Computed values

Task: estimate the PBEsol result for an atomically thin sheet of NbS2Br2.
Answer: electron affinity 4.0 eV

Task: estimate the PBE+D3(BJ) result for HfSnS2Se2 (space group P3m1) (+3% biaxial strain in the (0001) plane, other dimensions held).
Answer: lowest optical phonon at the zone centre (negative if imaginary) 21.23 cm⁻¹, mean electronic relative permittivity 9.304 and long-wavelength refractive index (mean over directions) 3.050

Task: estimate the PBE result for SnPbSi2P2As2 (space group Cm) (lattice fixed to that of SnPbGe2P2As2).
Answer: density of states within about 0.4 eV of the Fermi level 0.308 states/eV per atom

Q: What does vdW-DF2 give for Li2TlAl (space group Fm-3m)?
A: The density of states within about 0.2 eV of the Fermi level is 0.351 states/eV per atom, the shear modulus (Hill average) is 13.75 GPa, the Young's modulus (Hill average) is 34.86 GPa, the elastic constant C11 is 31.91 GPa, the elastic constant C12 is 21.51 GPa and the elastic constant C44 is 25.75 GPa.